Compound  System  Theory  Remark  Result
Ir(111) slab with a p(2×2) array of O adatoms in threefold fcc positions (¼ monolayer)  intact adsorbed BuSH, at a coverage of 0.98/nm²  r²SCAN on r²SCAN+rVV10 geometries  -  work function after adsorption 4.63 eV
trigonally bonded (sp²) a-BN  one NH3 molecule  r²SCAN+rVV10  not checked against measurements; the glass is a bond-switching model; for the intact gas, which may also react with the glass; in some cells a lower path may be missing, or the barrier is only a lower bound for its path, or one of the path's saddles is unconfirmed, so the barrier may be too low  median activation energy of permeability for 5 model cells (peak of the lowest-barrier path across the glass, gas-phase reference) 2.38 eV; E<sub>top</sub> − E<sub>gas</sub> for permeation, ZPE included (highest point of the easiest path through the glass above the free-gas level, 5-cell median) 2.53 eV
a Si vacancy near the interface of SiO2 on Si0.75Ge0.25(001) strained to Si  0.6 Å into the Si0.75Ge0.25 from interface 2, at a site bonded to 2 O + 2 Si  HSE06  one site in one model; includes a wider rearrangement of the stack; not converged with the cell's size; this method missed its lab check  effective electron correlation energy, U_eff, of the defect in charge state 0 1.66 eV; effective electron correlation energy, U_eff, of the defect in charge state -1 -0.85 eV
amorphous Ga2O3  Ga atom (bonded to 5 O at 1.84 to 2.11 Å), defect-free, quenched sample 3  r²SCAN  such values missed their lab check; a learned potential made the glass  nuclear quadrupole coupling constant C_Q of ⁷¹Ga -13.3 MHz; electric-field-gradient (EFG) asymmetry η 0.89
gas-phase DI process e⁻ + Bi(NH<sub>2</sub>)<sub>2</sub> → 2e⁻ + Bi(NH<sub>2</sub>)⁺ + NH<sub>2</sub>  -  PBE0-D3(BJ)//ωB97X-D3(BJ)  not checked against measurements  0 K thermochemical limit for the reaction 9.29 eV
wz-AlN with a cation-site B concentration of 16.7%  (0001) film, in-plane biaxial strain -2%, a single quasi-random Al<sub>40</sub>B<sub>8</sub>N<sub>48</sub> configuration  LDA  not checked against measurements  static relative permittivity ε<sub>r</sub> normal to c at constant strain 8.27; static dielectric constant parallel to c at constant strain, ε<sub>∥</sub>^S 10.13
α-cristobalite SiO<sub>2</sub>(101) slab terminated with F at an areal density of 4.9 nm⁻²  etch step (*O)3SiF + CF2(g) → (*O)2SiF-CF2-*O (CF2 inserting into the Si-O back bond), simulation cell of 1.63 nm²  HSE06-D3(BJ)//r²SCAN+rVV10  not checked against measurements  reactant adsorption energy (negative if bound) -0.19 eV; reaction energy from separated reactants to product -0.69 eV
clean (111) surface of palladium  surface Pd atom (bonded to 9 Pd, and to N of the adsorbate; 0.1 Å above the adsorbate-free surface's top heavy atom; one of 2 alike) beside the adsorbed product of the step SiMe3(NMe2) → SiMe3* + NMe2*, at a coverage of 0.95/nm²  RPBE ΔSCF on r²SCAN+rVV10 geometries  its lab check passed, but had no case like this; the product may have lower forms  E<sub>B</sub>(Pd 3d5/2) (E<sub>F</sub> = 0, calibrated to one experimental line) 335.46 eV; ΔBE(Pd 3d5/2) vs. the substrate peak 0.37 eV